formula & symmetry & system & theory & remark & result \\
\hline
Ge6S2SeTe3 & P1 & neutral v(Ge) defect (site 5 of 6), simulation box of 24 atoms & DFT (PBE) & - & calculated largest spacing between adjacent energy levels near the Fermi level 0.540 eV; calculated energy gap between occupied and unoccupied states 0.000 eV \\
TaNb3 & Fm-3m & neutral Ta vacancy, 32-atom cell, Ta-rich & r2SCAN meta-GGA & doubtful: it includes the strain energy of another functional's geometry & formation enthalpy 2.3 eV \\
cesium rubidium tin iodide CsRbSnI6 & F-43m & - & DFT-LDA & doubtful & Hill-averaged shear modulus GH 5.43 GPa; Young's modulus (Voigt–Reuss–Hill average) 14.74 GPa; VRH Poisson's ratio 0.356 \\
RhAl2 intermetallic & P4/mmm & neutral v(Rh) defect, 24-atom host supercell, Al-rich regime & SevenNet-0 (machine-learned potential) & - & formation enthalpy -0.1 eV \\
Ti2CO & R-3m & - & DFT (PBEsol) & - & a 3.004 Å; lattice constant c 15.02 Å \\
Hg2PBr & R3m & nanosheet, 1L & PBE+D4 & - & calculated band gap 0.0 eV \\
Ge2Si & Imma & neutral Ge(Si) defect, 30-atom host supercell, Ge-rich regime & DFT (PBE) & doubtful: it includes the strain energy of another functional's geometry & formation enthalpy 0.1 eV \\
W4Ag intermetallic & I4/mmm & - & EAM (force field) & - & Hill-averaged shear modulus GH 112.9 GPa; Young's modulus (Voigt–Reuss–Hill average) 295.6 GPa; second-order elastic constant C11 442.4 GPa; second-order elastic constant C12 205.3 GPa; second-order elastic constant C13 206.6 GPa; second-order elastic constant C33 276.7 GPa \\